Compound  Case  Theory  Remark  log10 of the surface reaction rate constant relative to the adsorbed state, k in s⁻¹, T = 400 °C
amorphous SiO2 with 4.1 OH per nm²  reaction O-[C8H11O2Si]* + MoO2Cl2 → O-MoOCl2(O[C8H11O2Si])* at a full inhibitor layer of trimethoxy(phenyl)silane (bound by SiPh(OMe)3 + H* → SiC8H11O2* + CH4O; 2.1 per nm²), 1.45 nm² cell, gas at 10 Pa  transition-state theory on ωB97M-V//r2SCAN+rVV10  not checked against measurements; one patch of a glass that a learned potential made; the slab has a lower form; with estimated vibrations  1.0